First-principles data

## monoclinic ZrO2 [P2_1/c, no. 14], Al at the Zr position paired with C at the O position (AlZr–CO), charge state +3, at the O site coordinated by 3 Zr at 2.05–2.16 Å
r2SCAN results
remark: such values missed their lab check
initial-state ΔE_B(O 1s), defective minus perfect crystal, for a single atom 1.9 Å from the defect centre (lower signed value of 2 site types there): 2.48 eV
initial-state O 1s core-level binding energy shift relative to the pristine crystal for an atom 1.9 Å from the defect center (higher value of 2 inequivalent site types at that distance): 2.73 eV
initial-state O 1s core-level binding-energy shift relative to the perfect crystal, averaged over 2 atoms 2.4 Å from the defect center: 0.40 eV
initial-state O 1s core-level binding-energy shift relative to the perfect crystal, averaged over 2 atoms 2.7 Å from the defect center: 0.47 eV
initial-state ΔE_B(O 1s), defective minus perfect crystal, for a single atom 3.2 Å from the defect centre (lower signed value of 2 site types there): 0.61 eV
initial-state O 1s core-level binding energy shift relative to the pristine crystal for an atom 3.2 Å from the defect center (higher value of 2 inequivalent site types at that distance): 0.73 eV

## monoclinic HfO2 [P21/c], Zr on Hf's site next to interstitial Li, charge +1
r2SCAN results
remark: such values missed their lab check
initial-state O 1s core-level binding-energy shift relative to the perfect crystal, averaged over 2 atoms 3.1 Å from the defect center: 0.29 eV
initial-state O 1s core-level binding energy shift relative to the pristine crystal for an atom 3.3 Å from the defect center: 0.15 eV
initial-state O 1s core-level binding energy shift relative to the pristine crystal for an atom 3.6 Å from the defect center: 0.18 eV
initial-state O 1s core-level binding energy shift relative to the pristine crystal for an atom 3.7 Å from the defect center: 0.19 eV
initial-state O 1s core-level binding energy shift relative to the pristine crystal for an atom 3.9 Å from the defect center: 0.34 eV
initial-state O 1s core-level binding energy shift relative to the pristine crystal for an atom 4.0 Å from the defect center: 0.33 eV

## cubic Y2O3 [Ia-3, no. 206], Zr at the Y position paired with an O self-interstitial (Zr_Y–O_i), charge state +1, at the Y site coordinated by 6 O at 2.25–2.33 Å
r2SCAN results
remark: such values missed their lab check
initial-state O 1s core-level binding energy shift relative to the pristine crystal for an atom 3.1 Å from the defect center: 0.72 eV
initial-state O 1s core-level binding energy shift relative to the pristine crystal for an atom 3.5 Å from the defect center: 0.23 eV
initial-state O 1s core-level binding energy shift relative to the pristine crystal for an atom 3.8 Å from the defect center: 0.25 eV
initial-state O 1s core-level binding energy shift relative to the pristine crystal for an atom 3.9 Å from the defect center: 0.24 eV
initial-state O 1s core-level binding energy shift relative to the pristine crystal for an atom 4.1 Å from the defect center: 0.39 eV

## HfZrO4 [Pc, no. 7], La at the Zr position paired with Si at the Hf position (LaZr–SiHf), polar orthorhombic, layer-by-layer Hf/Zr ordering on (001), defect charge -1
r2SCAN results
remark: such values missed their lab check
initial-state O 1s core-level binding energy shift relative to the pristine crystal for an atom 3.2 Å from the defect center: -0.44 eV
initial-state ΔE_B(O 1s), defective minus perfect crystal, for a single atom 3.3 Å from the defect centre (lower signed value of 2 site types there): -0.57 eV
oxygen 1s initial-state chemical shift in binding energy, referenced to the perfect lattice and averaged over the 2 atoms in the higher-valued of 2 distinct sets lying 3.3 Å from the centre of the defect: 0.20 eV
initial-state O 1s core-level binding energy shift relative to the pristine crystal for an atom 3.4 Å from the defect center: -0.35 eV
initial-state O 1s core-level binding energy shift relative to the pristine crystal for an atom 3.9 Å from the defect center: -0.41 eV
initial-state O 1s core-level binding energy shift relative to the pristine crystal for an atom 4.0 Å from the defect center: -0.59 eV